Within r2SCAN meta-GGA, a V_Al⁰ center in Al3Ga2RuSc3 in P31m (vs. pure elements, 27 atoms/cell) is found to have a formation energy E_f of 2.8 eV.

Within WC, the (100) facet of Cd6S5Te in C2 (thickness t = 18.9 Å) is found to have an ionisation energy of 5.6 eV.

Within HSE06 hybrid DFT, the (100) surface of EuGa4 in I4/mmm (4.3 Å film) is found to have a density of states within about 0.2 eV of the Fermi energy of 0.374 states/eV per atom, a spin polarisation in the vicinity of the Fermi level of 19.46 % and a largest local spin magnetic moment μ_spin of 7.016 Bohr magnetons.

A thin film exposing the (001) face of AuHf2Pd2 (thickness: approx. 10 Å, indexing: ordered cell) was studied in HSE06 hybrid DFT, where its E_vac − EF equals 4.2 eV.

Within r2SCAN meta-GGA, a Li_Cu center in Al3Cu2Ni in P4/mmm (1 of 8 replaced) is found to have a density of states within about 0.4 eV of the Fermi energy of 0.212 states/eV per atom.

Within DFT (PBEsol), the (110) facet of GaIr2Ni5 in Fmmm (thickness t = 10.4 Å) is found to have an E_vac − EF of 5.3 eV.

Within r2SCAN meta-GGA, EuH2 in Pnma (remark: doubtful: it includes the strain energy of another functional's geometry) is found to have an enthalpy of formation of -0.7 eV/atom.

Within HSE06 hybrid DFT, the (110) facet of PtScSn in F-43m (thickness t = 11.2 Å) is found to have a density of states within about 0.2 eV of the Fermi energy of 0.371 states/eV per atom.